{"compound": "bare TiN(100)", "system": "I atom (bonded to Ti of the surface) of the adsorbed product of the step SiH2I2 → SiH2I* + I*, coverage 0.86 per nm²", "method": "RPBE ΔSCF on r2SCAN+rVV10 geometries", "remark": "its lab check passed, but had no case like this; the program warned about the relaxation's electronic state; the product may have lower forms", "EB(I 3d5/2) (EF = 0, calibrated to one experimental line) [eV]": 619.03}
{"compound": "clean m-HfO2(-111)", "system": "I atom (in I3Si; bonded to Si) of reacted SiI4 (split into I3Si (on Hf and O) and I (on Hf)), 0.76 nm⁻² coverage", "method": "r2SCAN ΔSCF on r2SCAN+rVV10 geometries", "remark": "its lab check passed, but had no case like this; other products may be lower", "I 3d5/2 BE (vs. E_vac of the adsorbate-free surface, one-point calibration to experiment) [eV]": 625.93}
{"compound": "pristine (010) facet of Pnma NiSi (smallest lattice constant b)", "system": "I atom (bonded to Si, and to 2 Ni of the surface) of intact adsorbed SiI4, 0.89 nm⁻² coverage", "method": "r2SCAN ΔSCF on r2SCAN+rVV10 geometries", "remark": "its lab check passed, but had no case like this; the thin slab distorts; the surface is metastable, as it has a lower form; partly dissociated, with a bond stretched by over 18%; at best metastable, as a reacted form is lower", "EB(I 3d5/2) (EF = 0, calibrated to one experimental line) [eV]": 619.44}
{"compound": "bare (0001)-oriented cobalt surface", "system": "I atom (bonded to Si, and to 2 Co of the surface; one of 2 alike) of intact adsorbed SiH2I2, 1.19 nm⁻² coverage", "method": "RPBE ΔSCF on r2SCAN+rVV10 geometries", "remark": "its lab check passed, but had no case like this; at best metastable, as a reacted form is lower", "EB(I 3d5/2) (EF = 0, calibrated to one experimental line) [eV]": 620.64}
{"compound": "hydroxylated α-Al2O3(0001), with 15.3 bridging OH per nm²", "system": "I atom (bonded to Al; accepting 2 H bonds from O; one of 3 alike) of intact adsorbed AlI3, coverage 0.73 per nm²", "method": "HSE06 ΔSCF on r2SCAN+rVV10 geometries", "remark": "its lab check passed, but had no case like this", "I 3d5/2 BE (vs. E_vac of the adsorbate-free surface, one-point calibration to experiment) [eV]": 622.70}
{"compound": "bare (110)-oriented tungsten surface", "system": "I atom (in I3Ti; bonded to Ti, and to W of the surface) of reacted TiI4 (split into I3Ti (on W) and I (on W)), 0.88 nm⁻² coverage", "method": "r2SCAN ΔSCF on r2SCAN+rVV10 geometries", "remark": "its lab check passed, but had no case like this; other products may be lower", "EB(I 3d5/2) (EF = 0, calibrated to one experimental line) [eV]": 619.80}